{"compound": "hydroxylated monoclinic HfO2(-111), with 2.3 terminal OH and 2.3 bridging OH per nm²", "system": "Cr atom (bonded to 6 C) of intact adsorbed Cr(CO)6, coverage 0.76 per nm²", "method": "r2SCAN ΔSCF on r2SCAN+rVV10 geometries", "remark": "not checked against measurements; a bond of the surface opens; less sure for a transition metal in a compound", "Cr 2p3/2 BE shift from Cr with 6 bonded C neighbors in Cr(CO)6 vapor [eV]": -1.73, "initial-state part of BE(Cr 2p3/2) − BE(2p3/2 of Cr bonded to 6 C in Cr(CO)6 gas) [eV]": -0.59, "Cr 2p3/2 core-level shift minus its initial-state part, relative to Cr bonded to 6 C in gas-phase Cr(CO)6 [eV]": -1.14}
{"compound": "hydroxylated α-Al2O3(0001), with 15.3 bridging OH per nm²", "system": "Cr atom (in C5CrO5; bonded to 5 C, and to O of the surface) of the adsorbed product of the step Cr(CO)6 → Cr(CO)5* + CO, coverage 0.73 per nm²", "method": "r2SCAN ΔSCF on r2SCAN+rVV10 geometries", "remark": "not checked against measurements; the product may have lower forms; less sure for a transition metal in a compound", "Cr 2p3/2 BE shift from Cr with 6 bonded C neighbors in Cr(CO)6 vapor [eV]": -2.06, "initial-state part of BE(Cr 2p3/2) − BE(2p3/2 of Cr bonded to 6 C in Cr(CO)6 gas) [eV]": -1.22, "Cr 2p3/2 core-level shift minus its initial-state part, relative to Cr bonded to 6 C in gas-phase Cr(CO)6 [eV]": -0.84}